Task: estimate the r2SCAN+rVV10 result for PtSe₂(0001) [P3̄m1]/CaSc₂O₄(001) [Pnma] (remark: this method failed a lab check: work of separation).
Answer: work of separation (WoS) 0.47 J m⁻²

Task: estimate the r2SCAN+rVV10 result for SiC(110) [F4̄3m]/CaPdF₆(123̄2) [R3̄].
Answer: work of separation (WoS) 3.61 J m⁻², shortest nearest-neighbour distance across the interface 1.46 Å and interface dipole -1.23 eV

Q: What does r2SCAN+rVV10 give for Ibam SiSe2(010) on P3121 Te(10-10)?
A: The work of separation (WoS) is 0.19 J m⁻², the shortest nearest-neighbour distance across the interface is 3.48 Å and the interface dipole is -0.12 eV.

Task: estimate the r2SCAN+rVV10 result for V₂C(111) [Pbcn]/MgO(100) [Fm3̄m] (remark: this method failed a lab check: work of separation).
Answer: work of separation (WoS) 1.55 J m⁻²